Simulation summary

PBEsol run on CsRbPdBrCl5 (Imm2, #44) finished: ΔE_mix vs. F-43m CsRbPdCl6 and F-43m CsRbPdBr6 = 1.987 meV atom⁻¹